First-principles data

At the r2SCAN+rVV10 level, BiSnTe2 in Cmcm shows a Bi-site V_zz of -21.5 ×10²¹ V/m², a Bi-site field-gradient asymmetry parameter of 0.60, a Bi quadrupolar coupling magnitude of 219 MHz, a max. NQR freq. (Bi) of 35.5 MHz, a Sn-site V_zz of -7.55 ×10²¹ V/m² and a Sn-site field-gradient asymmetry parameter of 0.02.
According to DFT-r2SCAN, Ca2Zr7O16 in R-3 has a conduction-band effective mass of 4.20 m_e.
According to DFT-r2SCAN, SrMgAu₄Zn₂ in R3̄m has a Mg quadrupolar coupling magnitude of 1.09 MHz, a max. NQR freq. (Mg) of 0.326 MHz, a Zn-site V_zz of 4.40 ×10²¹ V/m², a Zn-site field-gradient asymmetry parameter of 0.00, a Zn quadrupolar coupling magnitude of 13.0 MHz and a max. NQR freq. (Zn) of 3.89 MHz.
According to DFT-r2SCAN, Zr₄Au₃ in I4/mmm has a real permittivity ε′ at 633 nm of 2.2 and an imaginary part of the relative permittivity at 633 nm of 22.
According to DFT-r2SCAN, LiPaZrS₄ in Imma has a DOS at E_F with SOC of 0.61 per eV per atom.
According to r2SCAN+rVV10, Ca3PBr3 in P21/m has an E_above_hull of 13 meV per atom, a crystal binding energy relative to isolated atoms of 4.13 eV per atom and a calculated density of 3.19 g/cm³.
At the DFT-r2SCAN level, TiMn₃Ir₂Al₂ in P4̄m2 shows a titanium 3d occupation number per atom of 2.9, a DOS-weighted average of E − E_F over occupied Ti 3d states of -2.59 eV, a manganese 3d occupation number per atom of 5.6, a DOS-weighted average of E − E_F over occupied Mn 3d states of -3.19 eV, an iridium 5d occupation number per atom of 8.1 and a DOS-weighted average of E − E_F over occupied Ir 5d states of -3.51 eV.
At the DFT-r2SCAN level, CuGe3P4 in Pmn21 shows a L* value of 71, a color coordinate a* of -1, a b* value of -5 and a C* (CIELAB color) of 5.
According to DFT-r2SCAN, SrCaAuGa in Amm2 has a Sr-site V_zz of -2.39 ×10²¹ V/m², a Sr-site field-gradient asymmetry parameter of 0.82, a Sr quadrupolar coupling magnitude of 17.6 MHz, a max. NQR freq. (Sr) of 2.77 MHz, a Ca-site V_zz of 1.13 ×10²¹ V/m² and a Ca-site field-gradient asymmetry parameter of 0.63.
At the DFT-r2SCAN level, Hf₈C₃N₂ in C2/m shows a Fermi-level DOS projected onto Hf 5d orbitals (per eV per Hf atom) of 0.52, a Fermi-level DOS projected onto C 2p orbitals (per eV per C atom) of 0.064 and a Fermi-level DOS projected onto N 2p orbitals (per eV per N atom) of 0.054.
At the r2SCAN+rVV10 level, C₁₆H₁₅FN₂O₄ in P1̄ shows a F-site V_zz of 27.5 ×10²¹ V/m² and a F-site field-gradient asymmetry parameter of 0.19.
According to DFT-r2SCAN, Zr₂Ni₂In in P4/mbm (remark: metallic, and in good metals electrons carry most of the heat) has a Pugh's ratio B/G of 2.18, a longitudinal elastic wave velocity (v_l) of 5.28 km s⁻¹, a transverse wave speed c_T of 2.82 km s⁻¹, an average speed of sound of 3.15 km s⁻¹, a Debye temperature (Θ_D) of 364 K and a lower limit of lattice thermal conductivity of 0.91 W/m·K.
According to r2SCAN+rVV10, LiOsCl6 in C2/m has an Os-site μ_spin magnitude (incl. SOC) of 1.51 μ_B.
According to DFT-HSE06, BaSn₄(PO₄)₆ in R3̄ has a calculated VBM–CBM gap of 5.7 eV.
According to r2SCAN+rVV10, C₇H₇ClO₄ in P1̄ has an E_above_hull of 173 meV per atom, a crystal binding energy relative to isolated atoms of 4.91 eV per atom and a calculated density of 1.70 g/cm³.
At the DFT-r2SCAN level, Hf₃Cu₄Ge₂ in P6̄2m shows a G-modulus of 81.7 GPa, an elastic modulus (E) of 208 GPa, a Poisson ratio of 0.28, a calculated density of 11.2 g/cm³, a bulk modulus of 154 GPa and an elastic anisotropy (universal index) of 0.36.
According to DFT-r2SCAN, Ca2Ni4IrGe3 in P-4m2 has a B_0 of 121 GPa.
According to DFT-r2SCAN, AcAsO3 in P21/m has an actinium 6d occupation number per atom of 1.1, a mean energy of the filled actinium 6d states measured from the valence band edge of -3.37 eV, an actinium 5f occupation number per atom of 0.4, a mean energy of the filled actinium 5f states measured from the valence band edge of -2.95 eV, an arsenic 4s occupation number per atom of 1.1 and a mean energy of the filled arsenic 4s states measured from the valence band edge of -7.39 eV.
According to DFT-r2SCAN, Y₂Co₃Si in R3̄m has a L* value of 77, a color coordinate a* of 3, a b* value of 2 and a C* (CIELAB color) of 3.
According to r2SCAN+rVV10, In2(N2H6)F8·2H2O in P-1 has an indium 5p occupation number per atom of 0.6, a mean energy of the filled indium 5p states measured from the valence band edge of -2.44 eV, an oxygen 2p occupation number per atom of 5.0, a mean energy of the filled oxygen 2p states measured from the valence band edge of -2.58 eV, a fluorine 2p occupation number per atom of 5.7 and a mean energy of the filled fluorine 2p states measured from the valence band edge of -1.27 eV.
According to DFT-r2SCAN, CrRu₄Ga₃ in I4/mmm has a Fermi-level DOS projected onto Cr 3d orbitals (per eV per Cr atom) of 1.26, a Fermi-level DOS projected onto Ru 4d orbitals (per eV per Ru atom) of 1.08, a Fermi-level DOS projected onto Ga 4s orbitals (per eV per Ga atom) of 0.039 and a Fermi-level DOS projected onto Ga 4p orbitals (per eV per Ga atom) of 0.17.
According to r2SCAN+rVV10, C₁₆H₁₂Cl₂O₂ in P1̄ has a mean Bader charge on carbon atoms of 0.12 e, a mean Bader charge on hydrogen atoms of 0.08 e, a mean Bader charge on oxygen atoms of -1.16 e and a mean Bader charge on chlorine atoms of -0.23 e.
According to r2SCAN+rVV10, Cs2LiHgBr5 in Cmc21 has a Bader volume averaged over Cs sites of 38.1 Å3, a Bader volume averaged over Li sites of 3.9 Å3, a Bader volume averaged over Hg sites of 22.2 Å3 and a Bader volume averaged over Br sites of 41.4 Å3.
According to DFT-r2SCAN, Zr₂TiNi₂Pd₂As₄ in Pm has a plasma frequency ω_p of 1.07 eV, a r.m.s. Fermi speed of 1.92 ×10⁵ m/s, a ρ_0 × λ of 89.7 ×10⁻¹⁶ Ω m², a lowest free-carrier plasma energy of 0.81 eV, a highest plasma frequency ω_p in any direction of 1.20 eV and a resistivity–mean free path product along the best axis of 66.3 ×10⁻¹⁶ Ω m².